According to r²SCAN+U, Pb2NiPoO6 in C2/m, #12 has a magnetic moment of 0.0 μB/atom.